DFT results

With transition-state theory on optB88-vdW//r²SCAN+rVV10, we obtain for the reaction O-[C3H9Si]* + AlMe3 → O-AlMe2* + [C3H9Si]Me (AlMe3 = trimethylaluminium) at a full inhibitor layer of (dimethylamino)trimethylsilane (bound by SiMe3(NMe2) + H* → SiC3H9* + C2H7N; 2.8 per nm²), less one molecule per cell, on amorphous SiO₂ with 4.1 OH/nm² (1.45 nm² cell, gas at 10 Pa) (remark: not checked against measurements; one patch of a glass that a learned potential made; the slab has a lower form; with estimated vibrations) a log10 of the surface reaction rate constant relative to the adsorbed state, k in s⁻¹, T = 250 °C of -8.0.
Calculations on the reaction N-H* + Ru(cymene)(chd) → N-Ru(cymene)(chd·H)* (Ru(cymene)(chd) = (1,3-cyclohexadiene)(p-cymene)ruthenium) at a full inhibitor layer of acetylacetone (enol) (bound by Hacac + NH2* → C5H7O2* + NH3; 3.4 per nm²) on amorphous Si₃N₄ with 4.3×10¹⁴ cm⁻² NH₂ and 4.3×10¹⁴ cm⁻² NH (1.16 nm² cell, gas at 10 Pa) with transition-state theory on optB88-vdW//r²SCAN+rVV10 (remark: not checked against measurements; from a constrained structure, not a true saddle; its edge-sharing tetrahedra may be unusually reactive; one patch of a glass that a learned potential made; the slab has a lower form; with estimated vibrations) yield a log10 of the surface reaction rate constant relative to the adsorbed state, k in s⁻¹, T = 250 °C of -43.3.
With transition-state theory on ωB97M-V//r²SCAN+rVV10, we obtain for the reaction Hf(NEtMe)4 → HfC12H32N4(H)* (in which the surface's O-H bond parts, with what it took from the surface in brackets; Hf(NEtMe)4 = tetrakis(ethylmethylamido)hafnium) at a full inhibitor layer of butylphosphonic acid (bound by BuPO3H2 + OH* → PC4H10O3* + H2O; 3.3 per nm²) on amorphous HfO₂ with 6.7 OH/nm² (1.19 nm² cell, gas at 10 Pa) (remark: not checked against measurements; an unconfirmed saddle; one patch of a glass that a learned potential made; with estimated vibrations) a log10 of the surface reaction rate constant relative to the adsorbed state, k in s⁻¹, T = 250 °C of -5.1.
With transition-state theory on optB88-vdW//r²SCAN+rVV10, we obtain for the reaction Ru(C6H6)(chd) → Ru(chd)* + C6H6* (Ru(C6H6)(chd) = (benzene)(1,3-cyclohexadiene)ruthenium) at a full inhibitor layer of butanethiol (bound by BuSH → C4H9S* + ½ H2; 5.7 per nm²), less one molecule per cell, on clean (0001) surface of ruthenium (1.57 nm² cell, gas at 10 Pa) (remark: not checked against measurements; a structure isn't fully relaxed; an upper limit; from a constrained structure, not a true saddle; the true top may be higher; with estimated vibrations) a log10 of the surface reaction rate constant relative to the adsorbed state, k in s⁻¹, T = 250 °C of -6.0.